First-principles data

[HSE06] theta-alumina, oxygen divacancy (VO–VO), charge -1, spin 1/2, on the O site with 3 Al at a mean 1.83 Å and the O site with 3 Al at a mean 1.79 Å, about C1 symmetry, nucleus: O with 4 Al at 1.79 to 2.07 Å, 2.07 Å from the atom with the most spin: principal component of A(¹⁷O) with the smallest absolute value = -31.9 MHz, principal component of A(¹⁷O) with the second-largest magnitude = -32.3 MHz, largest-magnitude principal value of the ¹⁷O hyperfine tensor = -45.7 MHz, core-polarisation term of the isotropic ¹⁷O HFCC = 2.93 MHz
[r²SCAN on r²SCAN+rVV10 geometries] pristine anatase TiO2(101), Si atom (bonded to 2 H and 2 I) of intact adsorbed SiH2I2, coverage 0.86 per nm² (remark: at best metastable, as a reacted form is lower): ground-state QTAIM charge of Si = 2.35 e, Bader charge on Si in the core-hole state, including the charge of the hole = 1.01 e, ΔN_Bader of the adsorbate (core-hole state minus ground state, overestimates charge transfer) = 0.12
[r²SCAN molecular dynamics] reconstructed β-Si3N4(0001) without any termination, recoil ejection of Si from the surface, kick along the outward normal to the Si atom, which has 3 Si-N bonds to the surface and lies 0.66 Å below the highest atom, 1.50 nm² cell at 0 K, one trajectory after a recoil of 17.81 eV: ΔE_pot at 44.06 fs = 11.55 eV, ΔE_pot at 58.09 fs = 11.46 eV, ΔE_pot at 76.22 fs = 11.64 eV, ΔE_pot at 87.84 fs = 13.79 eV
[HSE06] silicon, Cr–Zn defect pair (Cr_i–Zn_Si), in its lowest form at each charge: CTL (0/-1) referenced to the valence band edge, cell volume changed hydrostatically by -1.5% = 0.886 eV, CTL (0/-1) referenced to the valence band edge, cell volume changed hydrostatically by +1.5% = 0.886 eV, thermodynamic transition level 0/-1 above the valence band edge for -2% biaxial strain on (001), in the most stable defect orientation = 0.872 eV, thermodynamic transition level 0/-1 above the valence band edge for +2% biaxial strain on (001), in the most stable defect orientation = 0.788 eV, (0/-1) charge transition level above the VBM at -1% strain under uniaxial stress along [110], most favorable defect orientation = 0.853 eV, (0/-1) charge transition level above the VBM at +1% strain under uniaxial stress along [110], most favorable defect orientation = 0.866 eV